Calculated properties

ZrTaN3 [Pnma], Ru_Ta, 1 in every 8 substituted | r²SCAN+D3(BJ)-ATM | calculated E_LUMO − E_HOMO 0.000 eV
FeAl3Si2 [Pbcn], Ga substituting for Al (10-fold site), 1 in 12 | GGA-PBEsol | substitutional energy 0.21 eV
ordered Mg1.75Cd0.25Si [P-43m] | GGA-PBEsol | V/N 21.0 Å3/atom
ordered Cd0.25Hg0.25Zn0.5Se [P1], Ga_Zn (site 2 of 2), 1 in every 8 substituted | r²SCAN | substitutional energy 1.18 eV
HfZr4MoN6 [Pm] | HSE12s | N(E) within ~0.4 eV of EF 0.323 states/eV per atom
Ti2Nb3N5 [C2/m] | GGA-PBEsol | N(E) within ~0.2 eV of EF 0.440 states/eV per atom | arithmetic mean of the Voigt and Reuss shear moduli 167.1 GPa | isotropic Young's modulus in the Voigt–Reuss–Hill (VRH) scheme 427.1 GPa | Poisson's ratio (Voigt–Reuss–Hill average) 0.278 | longitudinal acoustic velocity (polycrystalline average) 8.596 km s⁻¹ | transverse acoustic velocity vT in polycrystalline form 4.767 km s⁻¹
In2AlPSb2 [I-4m2], Si_Al, 1 in every 5 substituted | PET-OMat-S (machine-learned potential) | substitutional energy 0.93 eV
Ca3AsP2 [P-62m], neutral N_i, 36 atoms/cell | r²SCAN | calculated width of the largest electronic gap close to EF 0.352 eV | calculated E_LUMO − E_HOMO 0.153 eV
Rh3Ni2CuAl6 [C2/m] | r²SCAN | ΔEf -0.82 eV per atom
Ba3Bi4O12 [Im-3], neutral Va_Bi, 38 atoms/cell | optPBE-vdW | N(E) within ~0.4 eV of EF 0.650 states/eV per atom
Ca3Pd2Ag [P4/mmm], Cu substituting for Ag, 1 in 4 | r²SCAN | lattice parameter a 3.555 angstrom | c-axis length 10.68 angstrom | mean distance between the dopant and its 14 nearest neighbours 3.329 angstrom | lattice volume change on a per-atom basis -0.950 %
ZrTi7C4 [Pm], neutral C vacancy (site 3 of 3), 36-atom cell | HSE | N(E) within ~0.4 eV of EF 0.524 states/eV per atom
Co5Ni7B4 [P1] | r²SCAN | ρ 8.496 g/cc | lattice parameter a 4.161 angstrom | b-axis length 6.270 angstrom | c-axis length 6.296 angstrom
WAl12 [Im-3], Sr_W, 1 in every 4 substituted | GGA-PBEsol | substitutional energy 4.10 eV
Co2ZnSi [Fm-3m], Sb_Si, 1 in every 8 substituted | r²SCAN | N(E) within ~0.4 eV of EF 0.464 states/eV per atom | spin polarisation of the electronic states near the Fermi level 22.42 % | total magnetic moment per cell 7.159 μ_B | maximum local spin moment 0.709 μ_B
B2 VRu [Pm-3m], Li substituting for V, 1 in 16 | r²SCAN-L | N(E) within ~0.4 eV of EF 1.290 states/eV per atom